formula, space group, system, theory, electronic density of states near the Fermi level (within about 0.2 eV) [states/eV per atom]
RuRh2, I4/mmm, "(001) surface, 11.3 Å film", HSE06, 0.785
Ni2AuIn2, P4/mbm, -, BEEF-vdW, 0.510